Calculated properties

Task: estimate the PBEsol result for K2HI (P4/mmm, tetragonal) (remark: doubtful: the cell and its end members may not have kept one structure).
Answer: alloy formation enthalpy from the Fm-3m parent compounds KI and KH 124.7 meV atom⁻¹